AMSET without the carriers' screening of phonons (r2SCAN's bands fitted to HSE06's, with spin-orbit coupling) run on GeSnTe₂ (space group Cm, no. 8), temperature: 900, bands: hse06, carriers: electrons, doping: 19 finished: POP share of the total electron scattering rate at 900 K (pure crystal) = 70 %, polar optical phonon scattering rate of electrons in the pure crystal at 900 K = 57.1 per ps, AMSET n-type conductivity at 900 K for n = 10¹⁹ cm⁻³ = 166 S/cm, n-type Seebeck coefficient S (10¹⁹ cm⁻³, 900 K, AMSET) = -346 μV/K